[r2SCAN] tetragonal hafnium cobalt zinc germanide HfCo4Zn2Ge [P4/mmm], lattice fixed to that of HfRu4Zn2Ge: calculated band gap = 0.00 eV